Compound, Space group, Case, Method, Remark, Result
C14H10Ga2Cl4O4, "P-1, triclinic", -, rVV10, without LO-TO splitting, top zone-centre optical mode 3123 cm⁻¹
CoLa, "P63/mmc, hexagonal", (0001)-plane biaxial strain: +1%, DFT (r2SCAN), -, DOS near E_F (about ±0.2 eV) 0.604 states/eV per atom; Fermi velocity averaged over the Fermi surface 4.273 10⁵ m/s; spin polarization around the Fermi energy 17.66 %; largest local magnetic moment (spin contribution) 1.232 μB
KO2Cl, "Cmcm, orthorhombic", -, DFT (r2SCAN), -, θ_D from the mean sound velocity 254.9 K
MnMoWV, "P42/mmc, tetragonal", -, MACE-MPA-0 (machine-learned potential), -, lowest ω_opt(Γ) (< 0 if imaginary) 130.1 cm⁻¹
GaSrSiH, "P3m1, trigonal", -, DFT (r2SCAN), -, lowest ω_opt(Γ) (< 0 if imaginary) 127.4 cm⁻¹
ordered AlAs0.4Sb0.6, "R3m, rhombohedral", -, vdW-DF-cx, -, formation energy from the elements -0.24 eV per atom
Co2Zn2SnSi, Amm2, -, MACE-MPA-0 (machine-learned potential), -, incompressibility 120 GPa
Ni2AuIn2, P3m1, -, DFT-PBEsol, -, DOS near E_F (about ±0.2 eV) 0.516 states/eV per atom